Relaxed structures from a DFT study of B on C's site next to Mg on Si's site in SiC (P63mc)

They can include metastable forms and reference structures, such as a clean host or a free molecule. Learned potentials proposed many of the starting structures, and made any amorphous part.

A periodic cell (BC79MgSi79, charge -3), relaxed in HSE06:
160
Lattice="-6.1558 10.6622 0 7.6948 -2.6655 -10.0772 -12.3116 -5.3311 0" pbc="T T T"
Si 4.616 2.666 -10.075
C -6.171 -5.301 -8.189
C -3.058 -5.296 -8.187
C -7.69 -2.663 -8.185
C -4.619 -2.664 -8.19
C 1.52 -2.666 -8.188
C 4.575 -2.669 -8.194
C -1.538 -2.648 -8.187
C -9.213 -0.027 -8.189
C -6.152 0.001 -8.188
C -3.079 -0.004 -8.188
C 0.002 0.006 -8.192
C 3.078 0 -8.188
C -1.543 2.649 -8.188
C -7.653 2.666 -8.185
C -4.599 2.662 -8.186
C 1.543 2.669 -8.187
C -6.156 5.332 -8.185
C -3.083 5.328 -8.191
C -0.022 5.298 -8.193
B -10.772 2.665 -8.019
Si -4.616 -6.203 -7.553
Si -6.164 -3.557 -7.56
Si -0.01 -3.554 -7.559
Si -3.074 -3.55 -7.563
Si -7.699 -0.892 -7.56
Si -4.621 -0.893 -7.563
Si -1.534 -0.881 -7.556
Si 1.54 -0.887 -7.561
Si 4.632 -0.899 -7.566
Si -9.218 1.771 -7.552
Si -6.147 1.783 -7.56
Si -3.074 1.771 -7.556
Si 0.006 1.781 -7.56
Si 3.082 1.779 -7.563
Si -7.707 4.436 -7.56
Si -4.618 4.442 -7.56
Si -1.538 4.434 -7.566
Si 1.54 4.463 -7.565
Si -3.086 7.112 -7.566
Si -0.017 7.099 -7.556
C -7.687 -6.225 -5.665
C -9.233 -3.554 -5.666
C -6.161 -3.548 -5.659
C -3.079 -3.545 -5.667
C -10.772 -0.878 -5.665
C -7.691 -0.894 -5.659
C -4.62 -0.891 -5.669
C -1.535 -0.883 -5.664
C 1.539 -0.887 -5.668
C -6.143 1.776 -5.659
C -3.075 1.773 -5.663
C 0.004 1.778 -5.667
C -7.698 4.442 -5.655
C -4.619 4.441 -5.662
C -1.546 4.436 -5.671
C -6.161 7.108 -5.665
C -3.088 7.105 -5.671
C -12.358 1.751 -5.627
C -9.186 1.753 -5.623
C -10.772 4.495 -5.625
Si -10.773 2.666 -5.125
Si -9.224 -5.337 -5.046
Si -6.15 -5.325 -5.028
Si -10.772 -2.652 -5.045
Si -7.696 -2.666 -5.036
Si -4.62 -2.668 -5.04
Si -1.546 -2.663 -5.042
Si -9.225 0.003 -5.028
Si -6.158 -0.001 -5.04
Si -3.081 -0.005 -5.042
Si 0.004 0.004 -5.018
Si -7.688 2.658 -5.028
Si -4.612 2.664 -5.035
Si -1.536 2.669 -5.043
Si -9.24 5.341 -5.029
Si -6.162 5.331 -5.037
Si -3.077 5.332 -5.042
Si -0.011 5.332 -5.031
Si -4.615 7.996 -5.044
Si -1.544 7.987 -5.03
C -9.223 -5.337 -3.172
C -10.773 -2.653 -3.171
C -6.16 -0.001 -3.15
C -3.091 -0.009 -3.172
C -10.773 2.665 -3.177
C -1.536 2.676 -3.171
C -3.076 5.332 -3.154
C -7.707 7.992 -3.17
C -4.606 7.995 -3.172
C -7.7 -2.668 -3.144
C -4.621 -2.668 -3.15
C -12.313 -0.007 -3.14
C -9.234 -0.005 -3.139
C 0.001 0.001 -3.137
C -13.857 2.669 -3.14
C -7.684 2.673 -3.137
C -4.612 2.666 -3.146
C -12.316 5.334 -3.139
C -9.226 5.333 -3.14
C -6.151 5.336 -3.147
Si -10.745 -4.426 -2.508
Si -7.699 -4.448 -2.505
Si -12.31 -1.785 -2.516
Si -9.241 -1.777 -2.505
Si -6.16 -1.779 -2.516
Si -3.075 -1.776 -2.52
Si -13.849 0.89 -2.517
Si -10.776 0.894 -2.528
Si -7.699 0.892 -2.517
Si -4.616 0.885 -2.511
Si -1.565 0.902 -2.508
Si -9.241 3.55 -2.528
Si -15.395 3.56 -2.516
Si -12.307 3.55 -2.527
Si -6.15 3.56 -2.51
Si -3.068 3.555 -2.51
Si -10.771 6.216 -2.517
Si -7.693 6.224 -2.506
Si -4.611 6.228 -2.511
Si -6.156 8.857 -2.507
C -10.581 -4.332 -0.71
C -1.727 0.991 -0.711
C -6.159 8.673 -0.71
C -12.311 -1.783 -0.624
C -6.157 -1.776 -0.622
C -9.216 -1.738 -0.615
C -13.849 0.891 -0.622
C -10.78 0.888 -0.626
C -7.703 0.902 -0.623
C -4.661 0.884 -0.622
C -9.244 3.54 -0.627
C -15.391 3.559 -0.624
C -12.308 3.552 -0.625
C -6.154 3.559 -0.619
C -3.086 3.582 -0.621
C -13.808 6.216 -0.615
C -10.759 6.217 -0.622
C -7.713 6.185 -0.618
C -4.595 6.201 -0.621
C -9.235 8.884 -0.629
Mg 0.002 0.002 -0.065
Si -10.75 -2.674 -0.007
Si -7.697 -2.667 -0.001
Si -12.315 -0.012 -0.005
Si -9.233 0.015 -0.001
Si -6.174 0.003 0
Si -3.083 0.021 -0.013
Si -1.557 2.65 -0.01
Si -13.859 2.672 -0.004
Si -10.779 2.658 -0.003
Si -7.693 2.673 -0.005
Si -4.612 2.665 -0.004
Si -12.294 5.332 -0.001
Si -9.233 5.314 -0.002
Si -6.149 5.34 -0.002
Si -15.384 5.356 -0.007
Si -10.764 8 -0.004
Si -7.677 7.983 -0.011
Si -4.637 7.99 -0.009

A periodic cell (BC79MgSi79, charge -2, net moment 1 μB), relaxed in HSE06:
160
Lattice="-6.1558 10.6622 0 7.6948 -2.6655 -10.0772 -12.3116 -5.3311 0" pbc="T T T"
C -6.174 -5.295 -8.193
C -3.055 -5.289 -8.191
C -7.692 -2.663 -8.187
C -4.618 -2.662 -8.19
C 1.518 -2.665 -8.188
C 4.569 -2.669 -8.196
C -1.537 -2.646 -8.187
C -9.21 -0.032 -8.193
C -6.15 0 -8.189
C -3.078 -0.004 -8.187
C 0.002 0.006 -8.19
C 3.077 0 -8.189
C -1.542 2.648 -8.187
C -7.646 2.665 -8.19
C -4.597 2.662 -8.187
C 1.542 2.667 -8.188
C -6.156 5.332 -8.187
C -3.084 5.327 -8.191
C -0.026 5.292 -8.195
B -10.773 2.665 -7.972
Si -4.616 -6.15 -7.556
Si -0.01 -3.553 -7.558
Si -6.164 -3.548 -7.56
Si -3.07 -3.539 -7.562
Si -7.692 -0.898 -7.561
Si -4.618 -0.891 -7.561
Si -1.533 -0.88 -7.553
Si 1.538 -0.887 -7.558
Si 4.625 -0.894 -7.565
Si -9.172 1.745 -7.555
Si -6.137 1.78 -7.561
Si -3.073 1.77 -7.555
Si 0.006 1.779 -7.557
Si 3.081 1.779 -7.561
Si -7.701 4.44 -7.562
Si -4.618 4.441 -7.56
Si -1.545 4.426 -7.565
Si 1.54 4.454 -7.565
Si -3.097 7.11 -7.565
Si -0.063 7.072 -7.558
C -7.69 -6.223 -5.666
C -9.232 -3.553 -5.666
C -6.159 -3.549 -5.661
C -3.078 -3.547 -5.666
C -10.772 -0.881 -5.666
C -7.691 -0.892 -5.661
C -4.618 -0.89 -5.667
C -1.535 -0.883 -5.659
C 1.538 -0.887 -5.663
C -6.146 1.776 -5.661
C -3.076 1.774 -5.662
C 0.003 1.777 -5.662
C -7.696 4.442 -5.66
C -4.619 4.441 -5.663
C -1.544 4.438 -5.669
C -6.16 7.109 -5.664
C -3.086 7.106 -5.669
C -12.34 1.761 -5.638
C -9.203 1.763 -5.635
C -10.771 4.475 -5.637
Si -10.773 2.666 -5.079
Si -9.227 -5.334 -5.043
Si -6.155 -5.326 -5.033
Si -10.771 -2.657 -5.042
Si -7.696 -2.666 -5.036
Si -4.619 -2.666 -5.039
Si -1.543 -2.663 -5.038
Si -9.228 -0.001 -5.033
Si -6.156 -0.001 -5.039
Si -3.08 -0.003 -5.038
Si 0.003 0.003 -5.012
Si -7.687 2.664 -5.032
Si -4.612 2.664 -5.035
Si -1.537 2.667 -5.039
Si -9.234 5.339 -5.033
Si -6.159 5.332 -5.038
Si -3.078 5.331 -5.042
Si -0.007 5.328 -5.034
Si -4.617 7.996 -5.041
Si -1.546 7.993 -5.034
C -9.223 -5.335 -3.166
C -10.771 -2.654 -3.165
C -6.16 0 -3.151
C -3.089 -0.006 -3.164
C -10.773 2.665 -3.165
C -1.538 2.674 -3.165
C -3.076 5.332 -3.155
C -7.704 7.992 -3.164
C -4.609 7.994 -3.166
C -7.698 -2.666 -3.146
C -4.62 -2.667 -3.15
C -12.313 -0.004 -3.146
C -9.234 -0.001 -3.145
C 0.001 0.002 -3.123
C -13.854 2.667 -3.145
C -7.688 2.671 -3.143
C -4.614 2.666 -3.147
C -12.312 5.333 -3.145
C -9.229 5.331 -3.146
C -6.153 5.334 -3.148
Si -10.744 -4.426 -2.501
Si -7.694 -4.446 -2.509
Si -12.311 -1.783 -2.517
Si -9.237 -1.774 -2.509
Si -6.158 -1.778 -2.517
Si -3.076 -1.776 -2.519
Si -13.851 0.889 -2.518
Si -10.775 0.89 -2.524
Si -7.697 0.892 -2.518
Si -4.619 0.886 -2.512
Si -1.565 0.902 -2.5
Si -15.394 3.559 -2.517
Si -12.31 3.552 -2.524
Si -9.237 3.551 -2.524
Si -6.151 3.559 -2.513
Si -3.072 3.556 -2.512
Si -10.77 6.218 -2.517
Si -7.695 6.221 -2.51
Si -4.611 6.224 -2.513
Si -6.156 8.857 -2.5
C -10.588 -4.336 -0.686
C -1.719 0.987 -0.686
C -6.159 8.681 -0.686
C -12.311 -1.78 -0.625
C -6.155 -1.775 -0.623
C -9.213 -1.736 -0.619
C -13.849 0.891 -0.623
C -10.779 0.888 -0.626
C -7.703 0.903 -0.625
C -4.662 0.886 -0.623
C -9.243 3.54 -0.627
C -15.389 3.558 -0.625
C -12.308 3.553 -0.625
C -6.156 3.558 -0.621
C -3.089 3.582 -0.623
C -13.805 6.218 -0.619
C -10.758 6.217 -0.624
C -7.714 6.182 -0.621
C -4.597 6.198 -0.623
C -9.235 8.884 -0.628
Mg 0.002 0.002 -0.103
Si -10.745 -2.661 -0.012
Si -7.694 -2.665 -0.003
Si -12.315 -0.009 -0.005
Si -9.232 0.018 -0.001
Si -6.176 0.003 -0.001
Si -3.095 0.019 -0.015
Si -13.856 2.67 -0.005
Si -10.777 2.658 -0.002
Si -7.693 2.672 -0.003
Si -4.615 2.666 -0.005
Si -1.562 2.662 -0.014
Si -12.291 5.332 -0.001
Si -9.234 5.313 -0.001
Si -6.151 5.336 -0.004
Si -3.079 5.331 0
Si -15.371 5.354 -0.012
Si -10.766 7.999 -0.005
Si -7.685 7.973 -0.015
Si -4.63 7.981 -0.013

A periodic cell (BC79MgSi79, net moment 1 μB), relaxed in HSE06:
160
Lattice="-6.1558 10.6622 0 7.6948 -2.6655 -10.0772 -12.3116 -5.3311 0" pbc="T T T"
Si -6.156 0 -10.075
Si -3.08 -0.004 -10.074
Si -0.002 0.005 -10.076
Si -7.693 2.669 -10.075
Si -4.613 2.665 -10.076
Si 1.54 2.673 -10.074
C -6.293 -5.274 -8.276
C -2.859 -5.23 -8.285
B -10.769 2.283 -8.33
C -7.705 -2.654 -8.193
C -4.622 -2.677 -8.189
C -1.527 -2.651 -8.189
C 1.524 -2.661 -8.19
C 4.569 -2.661 -8.189
C -9.23 -0.013 -8.189
C -6.152 -0.004 -8.186
C -3.083 -0.006 -8.186
C -0.008 0.006 -8.188
C 3.047 0.004 -8.192
C -7.642 2.666 -8.18
C -4.599 2.664 -8.187
C -1.54 2.658 -8.189
C 1.537 2.673 -8.186
C -6.125 5.338 -8.189
C -3.076 5.334 -8.188
C -0.014 5.306 -8.189
Mg -4.619 -6.224 -7.554
Si -6.172 -3.575 -7.574
Si 0 -3.55 -7.554
Si -7.685 -0.898 -7.552
Si -4.619 -0.9 -7.557
Si -1.54 -0.878 -7.556
Si 1.526 -0.884 -7.56
Si 4.598 -0.876 -7.572
Si -6.122 1.77 -7.552
Si -3.073 1.769 -7.558
Si 0.001 1.781 -7.56
Si 3.074 1.778 -7.562
Si -4.599 4.437 -7.553
Si -1.552 4.428 -7.554
Si -3.103 7.113 -7.558
Si -3.071 -3.528 -7.548
Si -9.122 1.756 -7.482
Si -7.64 4.427 -7.536
Si 1.536 4.446 -7.549
Si -0.111 7.078 -7.496
C -7.691 -6.223 -5.669
C -9.233 -3.555 -5.667
C -6.153 -3.572 -5.671
C -3.077 -3.567 -5.661
C -10.772 -0.881 -5.659
C -7.69 -0.898 -5.66
C -4.618 -0.899 -5.665
C -1.54 -0.891 -5.664
C 1.538 -0.888 -5.666
C -6.147 1.771 -5.659
C -3.077 1.772 -5.666
C 0.001 1.779 -5.667
C -7.683 4.437 -5.65
C -4.613 4.441 -5.661
C -1.541 4.442 -5.665
C -6.156 7.107 -5.661
C -3.083 7.11 -5.664
C -12.331 1.769 -5.619
C -9.205 1.764 -5.612
C -10.751 4.413 -5.501
Si -6.14 -5.352 -5.029
Si -7.687 -2.68 -5.046
Si -4.621 -2.679 -5.044
Si -1.542 -2.67 -5.042
Si -9.225 -0.011 -5.023
Si -6.152 -0.007 -5.037
Si -3.083 -0.006 -5.046
Si 0 0.001 -5.047
Si 3.086 -0.003 -5.05
Si -13.861 2.671 -5.024
Si -10.767 2.658 -5.006
Si -7.677 2.663 -5.013
Si -4.613 2.662 -5.039
Si -1.54 2.666 -5.048
Si 1.541 2.668 -5.048
Si -9.235 5.312 -5.012
Si -6.149 5.332 -5.032
Si -3.077 5.336 -5.041
Si -0.005 5.326 -5.025
Si -4.618 7.999 -5.043
C -9.228 -5.332 -3.161
C -10.771 -2.658 -3.163
C -7.689 -2.671 -3.155
C -4.616 -2.671 -3.152
C -3.087 -0.003 -3.163
C -0.002 0.006 -3.159
C -4.621 2.666 -3.156
C -1.545 2.673 -3.167
C -3.078 5.34 -3.157
C -7.698 7.996 -3.154
C -4.615 8.001 -3.155
C -12.313 -0.005 -3.141
C -9.231 -0.004 -3.141
C -6.156 -0.002 -3.149
C -10.771 2.641 -3.116
C -13.855 2.669 -3.138
C -7.688 2.668 -3.133
C -12.317 5.331 -3.131
C -9.216 5.336 -3.122
C -6.151 5.335 -3.145
Si -10.76 -4.436 -2.553
Si -1.557 0.899 -2.55
Si -7.692 -4.445 -2.515
Si -12.317 -1.779 -2.527
Si -9.224 -1.778 -2.534
Si -6.153 -1.78 -2.522
Si -3.081 -1.777 -2.524
Si -13.851 0.89 -2.516
Si -10.773 0.877 -2.502
Si -7.692 0.888 -2.514
Si -4.62 0.89 -2.522
Si -15.39 3.559 -2.517
Si -12.309 3.551 -2.51
Si -9.235 3.552 -2.508
Si -6.153 3.559 -2.512
Si -3.088 3.563 -2.536
Si -10.77 6.215 -2.515
Si -7.689 6.223 -2.507
Si -4.615 6.225 -2.52
Si -6.158 8.884 -2.545
C -10.752 -4.427 -0.669
C -1.569 0.91 -0.673
C -3.102 3.572 -0.661
C -12.319 -1.779 -0.635
C -9.212 -1.766 -0.643
C -6.152 -1.775 -0.626
C -13.852 0.889 -0.622
C -10.774 0.88 -0.612
C -7.694 0.893 -0.622
C -4.621 0.893 -0.627
C -15.391 3.561 -0.62
C -12.313 3.553 -0.615
C -9.236 3.553 -0.615
C -6.161 3.562 -0.621
C -13.85 6.221 -0.618
C -10.771 6.222 -0.62
C -7.693 6.225 -0.616
C -4.618 6.23 -0.625
C -9.235 8.889 -0.627
C -6.159 8.871 -0.649
Si -10.764 -2.656 -0.058
Si -0.011 0.04 -0.135
Si -7.687 -2.665 -0.002
Si -12.314 -0.006 0.001
Si -9.23 0.004 0
Si -6.158 0.003 -0.002
Si -3.082 0.004 -0.004
Si -16.927 2.673 -0.003
Si -4.622 2.674 -0.004
Si -1.574 2.682 -0.022
Si -9.233 5.331 0
Si -3.084 5.334 -0.005
Si -10.771 7.998 -0.001
Si -7.701 8 -0.002

A periodic cell (BC79MgSi79, charge +1, net moment 2 μB), relaxed in HSE06:
160
Lattice="-6.1558 10.6622 0 7.6948 -2.6655 -10.0772 -12.3116 -5.3311 0" pbc="T T T"
Si -0.009 -5.335 -10.073
Si -4.616 -2.66 -10.076
Si -1.541 -2.672 -10.076
Si -6.152 -0.002 -10.075
Si -3.074 0.003 -10.075
Si 3.085 -0.003 -10.075
Si -4.627 2.664 -10.076
Si 1.54 2.672 -10.074
Mg -10.773 2.665 -9.017
C -6.176 -5.308 -8.195
C -3.056 -5.303 -8.193
C -7.696 -2.666 -8.193
C -4.618 -2.665 -8.189
C -1.535 -2.653 -8.188
C 1.526 -2.664 -8.189
C 4.581 -2.662 -8.196
C -9.223 -0.028 -8.194
C -6.154 0 -8.188
C -3.077 -0.003 -8.186
C 0.003 0.004 -8.187
C 3.077 -0.001 -8.186
C -7.66 2.671 -8.192
C -4.604 2.666 -8.19
C -1.54 2.654 -8.189
C 1.54 2.666 -8.185
C -6.156 5.331 -8.187
C -3.081 5.33 -8.189
C -0.015 5.299 -8.195
Si -0.006 -3.554 -7.561
Si -6.165 -3.541 -7.561
Si -3.069 -3.534 -7.562
Si -7.687 -0.902 -7.561
Si -4.616 -0.889 -7.56
Si -1.534 -0.882 -7.561
Si 1.536 -0.888 -7.56
Si 4.613 -0.888 -7.556
Si -6.133 1.777 -7.559
Si -3.075 1.772 -7.562
Si 0.002 1.776 -7.56
Si 3.079 1.777 -7.561
Si -7.69 4.445 -7.553
Si -4.618 4.441 -7.558
Si -1.551 4.424 -7.562
Si 1.539 4.439 -7.556
Si -3.101 7.107 -7.562
Si -4.615 -6.077 -7.474
Si -9.109 1.707 -7.474
Si -0.127 7.035 -7.476
C -7.691 -6.223 -5.661
C -9.233 -3.554 -5.665
C -6.158 -3.555 -5.665
C -3.079 -3.553 -5.666
C -10.773 -0.883 -5.661
C -7.696 -0.89 -5.664
C -4.619 -0.891 -5.666
C -1.537 -0.886 -5.657
C 1.538 -0.888 -5.657
C -6.154 1.778 -5.664
C -3.078 1.777 -5.666
C 0.001 1.776 -5.657
C -7.697 4.441 -5.658
C -4.617 4.443 -5.663
C -1.539 4.443 -5.666
C -6.157 7.107 -5.665
C -3.078 7.108 -5.666
C -12.324 1.77 -5.619
C -9.22 1.77 -5.617
C -10.773 4.458 -5.617
Si -1.541 -2.669 -5.051
Si -3.085 0 -5.052
Si 0 0.001 -5.051
Si 3.083 0.001 -5.05
Si -1.543 2.668 -5.051
Si -4.617 7.991 -5.05
Si -6.165 -5.322 -5.02
Si -7.695 -2.665 -5.039
Si -4.619 -2.667 -5.042
Si -9.23 -0.012 -5.02
Si -6.157 0.001 -5.04
Si -10.772 2.666 -5.035
Si -7.681 2.669 -5.019
Si -4.616 2.667 -5.041
Si 1.543 2.67 -5.05
Si -9.224 5.34 -5.02
Si -6.155 5.33 -5.04
Si -3.079 5.33 -5.041
Si -0.003 5.32 -5.023
Si -1.551 8 -5.023
C -9.225 -5.334 -3.159
C -10.77 -2.656 -3.159
C -4.619 -2.667 -3.153
C -3.089 -0.004 -3.161
C -4.617 2.666 -3.151
C -1.541 2.675 -3.16
C -6.155 5.331 -3.15
C -7.703 7.99 -3.16
C -4.61 7.99 -3.16
C -7.695 -2.666 -3.15
C -12.312 -0.003 -3.141
C -9.233 -0.004 -3.137
C -6.157 0 -3.15
C -0.001 0 -3.109
C -13.854 2.667 -3.141
C -10.772 2.666 -3.146
C -7.69 2.668 -3.138
C -12.315 5.333 -3.138
C -9.23 5.334 -3.138
C -3.077 5.331 -3.149
Si -10.73 -4.418 -2.564
Si -1.584 0.913 -2.565
Si -6.157 8.835 -2.565
Si -7.692 -4.438 -2.514
Si -12.312 -1.774 -2.52
Si -9.228 -1.776 -2.513
Si -6.157 -1.777 -2.518
Si -3.086 -1.781 -2.526
Si -13.852 0.888 -2.514
Si -10.771 0.89 -2.513
Si -7.693 0.889 -2.514
Si -4.624 0.891 -2.521
Si -15.387 3.552 -2.519
Si -12.31 3.554 -2.512
Si -9.232 3.554 -2.513
Si -6.153 3.555 -2.513
Si -3.084 3.557 -2.52
Si -10.773 6.221 -2.514
Si -7.692 6.215 -2.515
Si -4.617 6.213 -2.52
B -0.001 0 -0.975
C -10.885 -4.507 -0.661
C -1.43 0.825 -0.663
C -6.157 9.013 -0.662
C -12.312 -1.772 -0.629
C -9.251 -1.8 -0.621
C -6.162 -1.78 -0.624
C -13.851 0.888 -0.623
C -10.77 0.89 -0.621
C -7.69 0.884 -0.622
C -4.591 0.886 -0.626
C -3.065 3.538 -0.626
C -15.386 3.551 -0.629
C -12.311 3.553 -0.621
C -9.228 3.561 -0.621
C -6.149 3.557 -0.619
C -13.88 6.217 -0.622
C -10.78 6.22 -0.622
C -7.682 6.245 -0.622
C -4.624 6.238 -0.626
C -9.242 8.881 -0.633
Si -13.821 -2.683 -0.013
Si -10.805 -2.686 -0.011
Si -15.387 0.001 0
Si -6.148 -0.003 0
Si -3.047 -0.018 -0.015
Si -16.929 2.7 -0.013
Si -7.691 2.666 0.001
Si -15.424 5.314 -0.01
Si -9.232 5.34 0.001
Si -10.781 7.994 0
Si -7.695 8.034 -0.013

A periodic cell (BC79MgSi79, charge +2, net moment 1 μB), relaxed in HSE06:
160
Lattice="-6.1558 10.6622 0 7.6948 -2.6655 -10.0772 -12.3116 -5.3311 0" pbc="T T T"
Si -3.1 -5.327 -10.075
Si -0.049 -5.302 -10.075
Si -7.665 -2.659 -10.069
Si -4.618 -2.657 -10.076
Si 1.531 -2.651 -10.072
Si -1.55 -2.645 -10.076
Si 0.027 -0.014 -10.076
Si 6.146 -0.01 -10.076
Si 1.587 2.65 -10.073
Si -7.736 2.669 -10.075
Si -1.381 2.592 -10.015
Si -4.692 2.761 -10.026
Si -3.178 5.331 -10.022
C -6.155 -5.341 -8.165
C -3.081 -5.332 -8.189
C -7.67 -2.672 -8.152
C -4.613 -2.662 -8.166
C -1.538 -2.658 -8.191
C 1.54 -2.673 -8.189
C 4.611 -2.693 -8.203
C -9.23 -0.002 -8.19
C -6.151 0.02 -8.205
C -3.073 0.016 -8.204
C 0.007 -0.004 -8.188
C 3.077 -0.005 -8.195
C -10.775 2.656 -8.192
C -7.699 2.671 -8.193
C -4.611 2.689 -8.174
C -1.519 2.658 -8.159
C 1.555 2.658 -8.184
C -6.162 5.337 -8.192
C -3.089 5.309 -8.171
C -0.001 5.322 -8.193
Si -4.604 -6.236 -7.563
Si -6.135 -3.567 -7.56
Si -3.062 -3.558 -7.565
Si -0.003 -3.551 -7.556
Si -7.689 -0.878 -7.563
Si -4.612 -0.86 -7.59
Si -1.536 -0.884 -7.562
Si 1.538 -0.895 -7.557
Si 4.598 -0.912 -7.589
Si -9.234 1.774 -7.559
Si -6.163 1.787 -7.558
Si -3.069 1.781 -7.556
Si 3.085 1.769 -7.555
Si -7.697 4.445 -7.555
Si 1.544 4.437 -7.558
Si -3.083 7.104 -7.552
Si 0.001 7.097 -7.561
Si 0.025 1.764 -7.54
Si -1.529 4.436 -7.548
Si -4.633 4.453 -7.529
C -7.741 -6.25 -5.7
C -9.234 -3.559 -5.661
C -3.063 -3.553 -5.671
C -10.771 -0.889 -5.663
C -7.691 -0.881 -5.667
C -1.543 -0.889 -5.667
C 1.53 -0.896 -5.664
C -4.618 -0.837 -5.703
C -12.311 1.775 -5.665
C -9.227 1.778 -5.666
C -6.152 1.787 -5.67
C -3.073 1.782 -5.664
C 0.006 1.77 -5.653
C -10.766 4.429 -5.669
C -7.692 4.447 -5.673
C -4.614 4.443 -5.651
C -1.536 4.44 -5.659
C -6.151 7.104 -5.664
C -3.081 7.098 -5.66
C -6.123 -3.573 -5.495
Si -6.197 -5.455 -5.14
Si -4.53 -2.571 -5.14
Si -1.524 -2.668 -5.044
Si -7.747 -2.633 -5.025
Si -9.241 0.009 -5.039
Si -6.163 0.022 -5.048
Si -3.067 0.013 -5.045
Si -0.006 -0.005 -5.037
Si 3.052 -0.005 -5.046
Si -10.765 2.654 -5.043
Si -7.689 2.673 -5.041
Si -4.612 2.668 -5.035
Si -1.535 2.664 -5.035
Si 1.531 2.669 -5.034
Si -9.222 5.327 -4.997
Si -6.151 5.328 -5.031
Si -3.073 5.326 -5.03
Si 0.001 5.33 -5.037
Si -4.619 7.99 -5.036
Si -1.545 7.977 -5.043
B -5.629 -3.859 -3.736
C -9.276 -5.327 -3.16
C -4.738 -2.69 -3.242
C -6.165 0.016 -3.161
C -3.107 -0.05 -3.152
C -7.667 2.642 -3.157
C -10.766 2.7 -3.155
C -9.111 5.267 -3.163
C -12.365 5.451 -3.241
C -7.71 7.969 -3.156
C -10.795 -2.66 -3.146
C -7.754 -2.629 -3.141
C -12.311 0.009 -3.148
C -9.249 0.022 -3.149
C -0.021 -0.012 -3.15
C -1.548 2.65 -3.146
C -13.832 2.714 -3.15
C -4.601 2.658 -3.148
C -6.103 5.324 -3.148
C -3.05 5.342 -3.143
C -4.62 7.994 -3.147
Si -10.813 -4.438 -2.518
Si -7.803 -4.404 -2.518
Si -12.331 -1.774 -2.515
Si -3.106 -1.842 -2.539
Si -9.291 -1.742 -2.506
Si -6.232 -1.715 -2.517
Si -13.833 0.912 -2.517
Si -10.785 0.913 -2.517
Si -7.701 0.896 -2.52
Si -4.62 0.885 -2.521
Si -1.559 0.865 -2.518
Si -6.138 3.547 -2.524
Si -15.402 3.563 -2.521
Si -12.283 3.616 -2.539
Si -9.181 3.556 -2.542
Si -3.069 3.558 -2.515
Si -7.657 6.174 -2.538
Si -4.59 6.215 -2.514
Si -6.17 8.875 -2.518
Mg -10.578 6.099 -1.943
C -10.802 -4.437 -0.626
C -12.329 -1.773 -0.617
C -9.27 -1.754 -0.619
C -6.196 -1.765 -0.638
C -13.829 0.923 -0.62
C -10.784 0.913 -0.62
C -7.696 0.883 -0.627
C -4.621 0.876 -0.628
C -1.565 0.862 -0.621
C -9.199 3.525 -0.634
C -6.139 3.544 -0.627
C -15.395 3.569 -0.63
C -3.069 3.559 -0.617
C -12.271 3.66 -0.645
C -7.626 6.206 -0.63
C -4.582 6.217 -0.613
C -13.908 6.253 -0.638
C -9.292 8.788 -0.645
C -6.168 8.876 -0.625
Si -3.105 -0.039 -0.01
Si -13.845 2.711 -0.012
Si -10.755 2.695 -0.01
Si -4.609 2.661 -0.006
Si -7.693 7.967 -0.003
Si -4.617 7.994 -0.001
Si -6.173 10.65 -0.001
